Simulation summary

HSE06 (relaxed in HSE06) predicts that H interstitial in amorphous In-Ga-Zn-O (In:Ga:Zn = 1:2:1) (Δμ = 0 relative to ½H₂, E_F = CBM, sample 5 with 171 atoms) (remark: a learned potential made the glass; the activation energy is too high, to judge by measurements; the highest saddle's energy is only estimated) has an E_form,min + E_mig (long-range), charge +1 of 0.58 eV.

r2SCAN predicts that V_O in a-In-Ga-Zn-O (In:Ga:Zn = 2:1:1) (sample-averaged, E_F = CBM, ½O₂ reference) (remark: a learned potential made the glass; not checked against measurements) has an E_form,min + E_mig (long-range), charge +2 of 2.94 eV.

DD-PBE0 gives interstitial H in amorphous Ga2O3 (180-atom sample no. 3, Fermi level at the conduction band minimum, against ½H2) (remark: a learned potential made the glass; the activation energy is too high, to judge by measurements) an E_form,min + E_mig (long-range), charge +1 of 1.64 eV.

HISS gives missing oxygen atom in amorphous In-Ga oxide with an In-to-Ga atomic ratio of 3:1 (Δμ = 0 relative to ½O₂, E_F = CBM, sample 8 with 180 atoms) (remark: a learned potential made the glass; not checked against measurements; the highest saddle's energy is only estimated; corrected for the glass's own relaxation) an E_form,min + E_mig (long-range), charge +2 of 3.98 eV.

r2SCAN gives H interstitial in amorphous In-Ga-Zn-O (In:Ga:Zn = 1:4:1) (Δμ = 0 relative to ½H₂, E_F = CBM, sample 6 with 174 atoms) (remark: a learned potential made the glass; the activation energy is too high, to judge by measurements) an E_form,min + E_mig (long-range), charge +1 of 0.54 eV.

HSE06 (relaxed in HSE06) gives H at an interstitial site in amorphous InGaZnO₄ formed by cooling at 3 K/ps (Δμ = 0 relative to ½H₂, E_F = CBM, sample 2 with 168 atoms) (remark: a learned potential made the glass; the activation energy is too high, to judge by measurements) an E_form,min + E_mig (long-range), charge +1 of 0.51 eV.

DD-PBE0 predicts that H interstitial in amorphous In-Ga-Zn-O (In:Ga:Zn = 3:1:2) (Δμ = 0 relative to ½H₂, E_F = CBM, sample 4 with 168 atoms) (remark: a learned potential made the glass; the activation energy is too high, to judge by measurements) has an E_form,min + E_mig (long-range), charge +1 of 0.18 eV.

HSE06 predicts that interstitial H in amorphous In-Ga-Zn oxide (In:Ga:Zn = 4:1:1) (174-atom sample no. 3, Fermi level at the conduction band minimum, against ½H2) (remark: a learned potential made the glass; the activation energy is too high, to judge by measurements) has an E_form,min + E_mig (long-range), charge +1 of 0.04 eV.

DD-PBE0 predicts that interstitial H in amorphous In-Ga-Zn oxide (In:Ga:Zn = 2:3:1) (174-atom sample no. 4, Fermi level at the conduction band minimum, against ½H2) (remark: a learned potential made the glass; the activation energy is too high, to judge by measurements) has an E_form,min + E_mig (long-range), charge +1 of 0.71 eV.

HISS gives V_O in a-In-Ga-Zn-O (In:Ga:Zn = 5:1:3) (Δμ = 0 relative to ½O₂, E_F = CBM, sample 1 with 168 atoms) (remark: a learned potential made the glass; not checked against measurements; a lower path may be missing) an E_form,min + E_mig (long-range), charge +2 of 3.64 eV.

DD-PBE0 gives interstitial H in amorphous In-Ga-O with an In/Ga atomic ratio of 1/1 (Δμ = 0 relative to ½H₂, E_F = CBM, sample 2 with 180 atoms) (remark: a learned potential made the glass; the activation energy is too high, to judge by measurements) an E_form,min + E_mig (long-range), charge +1 of 0.64 eV.

HSE06 gives H interstitial in amorphous In-Ga-Zn-O (In:Ga:Zn = 1:3:6) (Δμ = 0 relative to ½H₂, E_F = CBM, sample 1 with 154 atoms) (remark: a learned potential made the glass; the activation energy is too high, to judge by measurements) an E_form,min + E_mig (long-range), charge +1 of 0.47 eV.

HISS gives V_O in a-In-Ga-Zn-O (In:Ga:Zn = 4:2:3) (Δμ = 0 relative to ½O₂, E_F = CBM, sample 5 with 168 atoms) (remark: a learned potential made the glass; not checked against measurements) an E_form,min + E_mig (long-range), charge +2 of 4.60 eV.

HSE06 (relaxed in HSE06) predicts that missing oxygen atom in amorphous In-Zn oxide with an In-to-Zn atomic ratio of 1:3 (Δμ = 0 relative to ½O₂, E_F = CBM, sample 6 with 153 atoms) (remark: a learned potential made the glass; not checked against measurements; corrected for the glass's own relaxation) has an E_form,min + E_mig (long-range), charge +2 of 3.03 eV.

DD-PBE0 predicts that H interstitial in amorphous In-Ga-Zn-O (In:Ga:Zn = 2:2:1) (Δμ = 0 relative to ½H₂, E_F = CBM, sample 2 with 168 atoms) (remark: a learned potential made the glass; the activation energy is too high, to judge by measurements) has an E_form,min + E_mig (long-range), charge +1 of 0.66 eV.

HSE06 predicts that interstitial H in amorphous Ga-Zn-O with an Ga/Zn atomic ratio of 1/2 (sample-averaged, E_F = CBM, ½H₂ reference) (remark: a learned potential made the glass; the activation energy is too high, to judge by measurements) has an E_form,min + E_mig (long-range), charge +1 of 0.71 eV.